Computed values

1. SiOCH, modeled as methylated amorphous SiO2 with 2.8 Si-CH3 and 1.4 OH per nm², reaction CH3O3S* + H2 → MeSO3H + H* at a full inhibitor layer of methanesulfonic acid (bound by MeSO3H + OH* → CH3SO3* + H2O; 0.7 per nm²), 1.45 nm² cell, gas at 10 Pa: transition-state theory on optB88-vdW//r²SCAN+rVV10 (remark: r2SCAN+rVV10 missed its lab check on layers' densities and losses; one patch of a glass that a learned potential made; the slab may have a lower form) log10 of the net rate per site in s⁻¹ at 150 °C, for this reaction in the absence of competing ones -19.4, log10 of the net rate per site in s⁻¹ at 250 °C, for this reaction in the absence of competing ones -15.3, log10 of the net rate per site in s⁻¹ at 350 °C, for this reaction in the absence of competing ones -12.5, log10 of the net rate per site in s⁻¹ at 450 °C, for this reaction in the absence of competing ones -10.5
2. pristine Ru(0001), reaction Hf(NMe2)4 → Hf(NMe2)3* + NMe2* (Hf(NMe2)4 = tetrakis(dimethylamido)hafnium), 1.01 nm² cell, gas at 10 Pa: transition-state theory on optB88-vdW//r²SCAN+rVV10 (remark: r2SCAN+rVV10 missed its lab check on sticking probabilities; crowded by its periodic images; the product can fall back, so it assumes a further step that takes 1 s; with estimated vibrations) log10 of the net rate per site in s⁻¹ at 150 °C, for this reaction in the absence of competing ones 1.1, log10 of the net rate per site in s⁻¹ at 250 °C, for this reaction in the absence of competing ones 0.8, log10 of the net rate per site in s⁻¹ at 350 °C, for this reaction in the absence of competing ones 0.7, log10 of the net rate per site in s⁻¹ at 450 °C, for this reaction in the absence of competing ones 0.6
3. amorphous Si3N4 with 4.3 NH2 and 4.3 NH per nm², reaction N-H* + HfI4 → N-HfI3* + HI at a full inhibitor layer of acetylacetone (enol) (bound by Hacac + NH2* → C5H7O2* + NH3; 3.4 per nm²), 1.16 nm² cell, gas at 10 Pa: transition-state theory on optB88-vdW//r²SCAN+rVV10 (remark: not checked against measurements; from a constrained structure, not a true saddle; its edge-sharing tetrahedra may be unusually reactive; one patch of a glass that a learned potential made; other bonds change too; the final products' energy is unknown; the slab has a lower form; with estimated vibrations) log10 of the net rate per site in s⁻¹ at 150 °C, for this reaction in the absence of competing ones -54.3, log10 of the net rate per site in s⁻¹ at 250 °C, for this reaction in the absence of competing ones -42.8, log10 of the net rate per site in s⁻¹ at 350 °C, for this reaction in the absence of competing ones -36.4